Computed values

[PW6B95-D3(BJ)//ωB97X-D3(BJ)] the reactant complex of the gas-phase reaction HfI4 + cyclo[OSiH2OSiH2OSiH2] → Hf(OSiH2OSiH2OSiH2I)I3, singlet; second reactant: a molecular model of a siloxane ring of three Si; surface modeled: silica (remark: not checked against measurements): ΔH(298 K) relative to separated reactants = -40.6 kJ mol⁻¹
[r²SCAN] TaSi2 [P6222], vacancy-mediated cobalt diffusion, on the Si sublattice, in a pair with one Si vacancy: net atomic charge of Co from Bader analysis, lowest-energy state = -0.14 e, μ(Co) in the lowest-energy state = 1.36 μB, relaxation volume Ω_rel of the lowest-energy state = -2.3 Å3, minimum Co-Si distance in the ground state = 2.47 Å, minimum Co-Ta distance in the ground state = 2.52 Å
[HSE06-D3(BJ)//r2SCAN+rVV10] hydroxylated low-quartz SiO2(0001) with 9.7 geminal Si-OH per nm², etch step (*O)2SiF2 + HF(g) → (*O)SiF3 + *OH (HF breaking the Si-O back bond, with a neighbouring group of the surface as the proton's relay), 1.44 nm² surface cell (remark: r2SCAN+rVV10 missed its lab check on barriers; a higher saddle may lie on the way; the saddle covers only a later part of the step): intrinsic barrier from the adsorbed state = 1.18 eV, ETS − E_separated reactants = 0.66 eV
[ωB97M-V//ωB97X-D3(BJ)] gaseous WBr5, name: tungsten pentabromide (remark: not checked against measurements; unsure, as CCSD(T) disagrees): vertical ionization energy = 8.65 eV
[r²SCAN] VIr3 [Pm-3m] (remark: not checked against measurements): squared intraband plasma frequency in energy units, ħ²ω_p² = 31.3 eV²
[ωB97M-V/C-PCM//B3LYP-D4] the aqueous cleavage of the Si-O bond of Si(CH3)2(OH)-OSi(OH)3 (a cluster model of a low-k organosilicate) by water, 3 further explicit waters, in pure water, associative path (remark: this method missed its lab check; the change with temperature is unreliable): log10 of the pseudo-first-order Eyring rate constant per bond in s⁻¹ at 80 °C in pure water = -9.3, log10 of the pseudo-first-order Eyring rate constant per bond in s⁻¹ at 160 °C in pure water = -7.0
[ωB97X-D3(BJ)] gas-phase oxidative addition CoCp(CO) + NH3 → CoH(NH2)Cp(CO): q(Co) (Hirshfeld, product) = 0.09 e
[optB88-vdW//rev-vdW-DF2] AlH3(N(CH3)3) adsorbed on Al/Ni-terminated NiAl(110) precovered with 8.5 CO per nm², surface cell area 0.94 nm² (remark: the same calculation in rev-vdW-DF2 missed its lab check on clean surfaces): adsorption energy ΔE_ads (exothermic negative) = -0.92 eV, coverage-induced change in adsorption energy from the clean surface (positive if weaker) = 0.91 eV
[r2SCAN-D4/SMD//B3LYP-D4 with 12 explicit outer waters] reaction [Co(NH3)(H2O)5]³⁺ ⇌ [Co(NH3)(OH)(H2O)4]²⁺ + H⁺ in aqueous solution (remark: the same calculation in ωB97M-V/SMD missed its lab check; the method's mean absolute error on like measurements is 2.6 log units): pKa (25 °C) = 1.5
[PBEsol ΔSCF on r2SCAN+rVV10 geometries] hydroxylated wurtzite ZnO(0001) with a bridging OH density of 5.6 × 10¹⁴ cm⁻², O atom (in C2H5O3Zn; bonded to 2 O) of the adsorbed product of the step O-ZnEt* + O3 → O-Zn(OOOEt)* (earlier: ZnEt2 binds at O-H and loses Et as C2H6), surface coverage 0.92 nm⁻² (remark: its lab check passed, but had no case like this; the slab has an unscreened polarization field; the slab's own field lowers the top's lines by roughly 0.2 eV against the substrate's; the product may have lower forms; less sure, as electrons probably drifted into a level that the hole pulls down): O 1s binding energy (referenced to the vacuum level of the adsorbate-free surface, calibrated to one measured line) = 537.34 eV, O 1s binding energy shift relative to the substrate peak = 3.81 eV
[LAK with a full core hole on r2SCAN geometries] amorphous InGaZnO4, O atom (neighbours In at 2.10 Å (which has 5 O), In at 2.12 Å (5 O), In at 2.13 Å (5 O); 2.85 Å from the defect) at an O vacancy (charge +2; the missing O was bonded to 1 In, 1 Ga and 1 Zn; nearest metals Zn at 2.3 Å, In at 2.6 Å, Ga at 2.7 Å, Zn at 3.2 Å and In at 3.4 Å) (remark: such values missed their lab check; a learned potential made the glass): shift in the O K-edge absorption threshold with respect to the same atom without the defect = -0.03 eV, O K-edge NEXAFS centroid shift referenced to the same atom without the defect = 0.07 eV
[CCSD(T)//ωB97X-D3(BJ)] the gas-phase dissociative electron attachment e⁻ + BF2(NH2) → BF(NH2) + F⁻ (remark: not checked against measurements): thermochemical reaction threshold ΔE(0 K) = 3.97 eV